DFT results

* BaHOI in P63mc: r2SCAN meta-GGA hole effective mass (harmonic mean over directions) 1.177 m_e, G_VRH 9.02 GPa, VRH Young's modulus 24.35 GPa, C11 46.66 GPa, C12 23.08 GPa
* F1 O4 Se1 Tl3 in I4/mcm, #140: r2SCAN meta-GGA hole effective mass (harmonic mean over directions) 0.874 m_e
* Br1 H3 Pb1 in Cmc2_1, #36: PBEsol+D3(BJ) hole effective mass (harmonic mean over directions) 0.764 m_e
* yttrium bromide YBr3 in Pmmn, #59: HLE17 hole effective mass (harmonic mean over directions) 3.761 m_e
* Ca2PtO4 in Cmmm, at 6 GPa: vdW-DF2 (remark: doubtful) hole effective mass (harmonic mean over directions) 1.645 m_e
* hafnon (HfSiO4), under uniaxial strain of +1.5% in the [110] direction: r2SCAN meta-GGA hole effective mass (harmonic mean over directions) 2.355 m_e, E_strained − E_unstrained 1.248 meV atom⁻¹, stress along the uniaxial loading direction (positive for tension) 2.650 GPa
* C6H8B2Te4 in P-1, #2: rVV10 hole effective mass (harmonic mean over directions) 1.113 m_e, G_VRH 4.67 GPa, VRH Young's modulus 12.32 GPa, isotropic Poisson ratio (VRH) 0.321
* Mg2 S2 Te3 Zn3 in R3m, #160, under uniaxial strain of -2% in the [1-100] direction: DFT (PBEsol) hole effective mass (harmonic mean over directions) 0.272 m_e, E_strained − E_unstrained 1.935 meV atom⁻¹, stress along the uniaxial loading direction (positive for tension) -1.146 GPa
* barium aluminum niobium oxide Ba2AlNbO6 in Fm-3m, #225, +2% (111) biaxial strain, out-of-plane dimension fixed: HSE06 hybrid DFT (remark: doubtful: the result may have an error that comes from the set-up or the analysis) hole effective mass (harmonic mean over directions) 1.281 m_e
* S1 Sb4 Se1 Te4, 2D sheet: r2SCAN meta-GGA hole effective mass (harmonic mean over directions) 0.291 m_e
* C10H18 in P2_1/c, #14, at 2 GPa: TM hole effective mass (harmonic mean over directions) 2.116 m_e
* Cs1 H2 O8 P2 Sc1 in P2_1/c, #14, under uniaxial strain of +3% in the [100] direction: r²SCAN+D3(BJ) hole effective mass (harmonic mean over directions) 3.349 m_e, E_strained − E_unstrained 3.191 meV atom⁻¹, stress along the uniaxial loading direction (positive for tension) 2.727 GPa
* barium bismuth oxide Ba2Bi2O5 in P2_1/c, #14, at 3 GPa: r2SCAN meta-GGA hole effective mass (harmonic mean over directions) 1.444 m_e
* magnesium tin oxide MgSn3O4 in P4mm, #99, at 0.5 GPa: r²SCAN+D3(BJ) hole effective mass (harmonic mean over directions) 0.933 m_e
* Ca3 O5 Si1 in I4/mcm, #140: MVS (remark: doubtful) hole effective mass (harmonic mean over directions) 1.291 m_e
* W2Mo2Se3Te5 in Cm: mTASK (remark: doubtful) hole effective mass (harmonic mean over directions) 1.096 m_e
* mercury arsenide HgAs2 in Pna2_1, #33, same cell size and shape as ZnAs2: r2SCAN meta-GGA hole effective mass (harmonic mean over directions) 0.303 m_e
* C18H4I4N4S4 in P-1, #2: rVV10 hole effective mass (harmonic mean over directions) 2.893 m_e
* lead cadmium fluoride PbCdF4 in P4/mmm, #123, at 10 GPa: r2SCAN meta-GGA hole effective mass (harmonic mean over directions) 2.170 m_e
* Li2 Se1 Ta2 Te3 in P3m1, #156, at 2 GPa: TASK (remark: doubtful) hole effective mass (harmonic mean over directions) 0.685 m_e
* C14H9I in Pnma, #62, at 6 GPa: rVV10 (remark: doubtful) hole effective mass (harmonic mean over directions) 1.520 m_e
* rubidium thallium bromide Rb2TlBr3 in Immm, #71: mBEEF (remark: doubtful) hole effective mass (harmonic mean over directions) 1.290 m_e
* lanthanum aluminum gallium oxide La2AlGaO6 in R-3, #148: DFT (PBEsol) (remark: doubtful) hole effective mass (harmonic mean over directions) 1.615 m_e
* Ba5Hf4O13 in I4/mmm: r2SCAN meta-GGA (remark: doubtful) hole effective mass (harmonic mean over directions) 1.500 m_e